Simulation summary

## Na3LiH4Se4 (P2)
DFT-r2SCAN results
electron effective mass: 0.39 m_e

## Cr4AlTe8(001) (F-43m, #216), slab thickness = 11.1 Å
DFT-r2SCAN results
vacuum work function: 5.25 eV

## Mg2AgGaS4(100) (I-42m, #121), slab thickness = 11.4 Å
DFT-HSE06 results
E_vac − E_CBM: 4.42 eV

## CrRu2(10-10) (P6_3/mmc, #194), slab thickness = 7.1 Å
DFT (LDA) results
remark: doubtful: it includes the strain energy of another functional's geometry
surface formation energy: 3.56 J m-2

## ScTi2Ir9 (P4/mmm, #123), neutral Ti_Sc, calculated in a cell of 48 atoms
SOGGA11 results
density of states within about 0.4 eV of the Fermi energy: 0.823 states/eV per atom

## ordered InAs0.25Sb0.75 (P-1, #2), neutral Sb_As, 32-atom cell, μi = μi(pure element)
SCAN+rVV10 results
remark: doubtful: it includes the strain energy of another functional's geometry
E_f: 0.12 eV

## NbPdSi(010) (Pnma, #62), slab thickness = 7.5 Å
HSE12s results
vacuum work function: 4.33 eV

## K2MgC2O6 (R-3m, #166), Ag_Mg, substituted fraction x = 1/4
optB86b-vdW results
remark: doubtful: it includes the strain energy of another functional's geometry
substitutional energy: 6.96 eV